According to HSE06 hybrid DFT, Hf2AgN (space group P63/mmc) has a formation energy of -0.88 eV per atom.
At the r²SCAN+rVV10 level, ordered Mg0.2Hg0.8S (space group I-4, #82) shows a formation energy of -0.48 eV per atom.
At the r2SCAN meta-GGA level, Ba10 Ge7 O3 (space group P-6m2, #187) shows a formation energy of -1.29 eV per atom.
According to r²SCAN+rVV10, Zr4GeTe5 (space group R-3m) has a formation energy of -0.95 eV per atom.